amorphous GaZnO_x (Ga/Zn = 5/1), Ga atom (bonded to 5 O; 3.37 Å from the defect) at interstitial H (charge -1; as a hydroxyl; nearest metals Ga at 2.4 Å, Ga at 2.6 Å, Ga at 2.7 Å, Zn at 3.0 Å and Ga at 3.2 Å) by HSE06 on r2SCAN geometries (remark: such values missed their lab check; a learned potential made the glass; metals trap two of the electrons) → ⁷¹Ga quadrupolar coupling constant C_Q 17.2 MHz